Simulation summary

formula, case, method, TC (linear response) [K], experiment
L21 GaMnCo2, transition: Curie, "r²SCAN linear response, Monte Carlo", 467, Curie temperature = 694 K (cubic Heusler)